compound	theory	remark	hole barrier from the lower sheet into the upper [eV]
vertical WSeS/Mo0.75W0.25S2 heterostructure of monolayers	r2SCAN+rVV10 with HSE06 band edges	this method failed a lab check: barrier for holes	-0.237
vertical SnS2/BiOI heterostructure of monolayers	r2SCAN+rVV10 with HSE06 band edges	this method failed a lab check: barrier for holes	0.579
vertical PtTeS/ZrS2 heterostructure of monolayers	r2SCAN+rVV10 with HSE06 band edges	this method failed a lab check: barrier for holes	-0.494
vertical PtSTe/MoSe2 heterostructure of monolayers	r2SCAN+rVV10 with HSE06 band edges	this method failed a lab check: barrier for holes	-0.598